Computed values

| formula | symmetry | method | calculated band gap [eV] |
|---|---|---|---|
| Br2 Cl4 Tl2 V1 | C2/m | r2SCAN+U+rVV10 | 0.66 |